Be₆CdHgTe₈ (F4̄3m, No. 216)
functional: HSE06
theoretical band gap: 1.90 eV

Fe₂InTi (P4/mmm, No. 123), AFM ↑↓↑↓
functional: HSE06
theoretical band gap: 0.00 eV

ZrVW (Imma), +2.4% uniaxial strain along [001], other dimensions held
functional: PBEsol
theoretical band gap: 0.00 eV

Ca₂O₄Sn (Pbam, No. 55), +3% equibiaxial strain in (001), other strain components zero
functional: HSE06
theoretical band gap: 4.29 eV
measured: unstrained Ca2O4Sn (Pbam): band gap = 5.05 eV